Computed values

With DD-PBE0 on HSE06 geometries, we obtain for a complex of a Cl atom occupying an O lattice site and a La atom occupying a Zr lattice site in monoclinic zirconium dioxide (P2_1/c) (charge +1, spin 1/2, on the O site with 3 Zr at a mean 2.09 Å, about C1 symmetry, nucleus: Zr with 7 O at 2.06 to 2.26 Å, 2.26 Å from the atom with the most spin) (remark: this charge is never the stable one) a CQ(⁹¹Zr) of -32.3 MHz and a Voronoi atomic spin population ρ of -0.006 electrons. Calculations on a complex of a Ca atom occupying an Al lattice site and a Zr atom occupying an Al lattice site in corundum (aluminum oxide) (charge +1, spin 1/2, about C1 symmetry, nucleus: Zr with 6 O at 2.01 to 2.09 Å, part of the defect, 5.37 Å from the atom with the most spin) with PBEsol on HSE06 geometries yield a CQ(⁹¹Zr) of -26.6 MHz and a Voronoi atomic spin population ρ of 0.000 electrons. Calculations on Zr on Hf's site next to Zr on Hf's site in HfO2 (Pca21) (charge -1, spin 1/2, about C1 symmetry, nucleus: Zr with 7 O at 2.08 to 2.27 Å, part of the defect and with the most spin) with r²SCAN on HSE06 geometries (remark: not checked against measurements; the electron may be partly the host's own) yield a CQ(⁹¹Zr) of 26.1 MHz. Calculations on Co on Hf's site in HfZrO4 (Pc) (polar orthorhombic phase, Hf and Zr in alternate (001) planes, charge -3, spin 1, about C1 symmetry, nucleus: Zr with 7 O at 1.97 to 2.29 Å, 3.15 Å from the atom with the most spin) with DD-PBE0 on HSE06 geometries (remark: not checked against measurements) yield a CQ(⁹¹Zr) of -40.2 MHz. Calculations on a complex of a F atom occupying an O lattice site and an interstitial H atom in zircon (ZrSiO4) (charge -1, spin 1/2, about C1 symmetry, nucleus: Zr with 7 O at 2.19 to 2.35 Å and 1 F at 2.30 Å, with the most spin) with PBEsol on HSE06 geometries (remark: not checked against measurements) yield a CQ(⁹¹Zr) of -32.9 MHz.